First-principles data

## amorphous SiO2 surface bearing 1.4 free OH groups per square nanometer, etch step (*O)SiF3 + HF(g) + HF(g) → *OH + HF(g) + SiF4(g) (HF breaking the last Si-O back bond, with a second HF as the proton's relay; once the site has reacted with 2 HF), Si site with initial Si-F bond lengths of 1.56, 1.57 and 1.58 Å and Si-O of 1.59 Å, cleavage of the 1.59 Å bond, 1.45 nm² surface cell
HSE06-D3(BJ)//r2SCAN+rVV10 with a ωB97M-V cluster correction results
remark: r2SCAN+rVV10 missed its lab check on barriers; a higher saddle may lie on the way; one patch of a glass that a learned potential made; one site of one small amorphous model; the surface is metastable, as it has a lower form
activation barrier (from the adsorbed state): 1.17 eV
transition-state energy (relative to the separated reactants): 0.06 eV
reverse barrier (from the adsorbed products): 0.85 eV
overall barrier (largest rise from any state to a later one, desorption included): 1.21 eV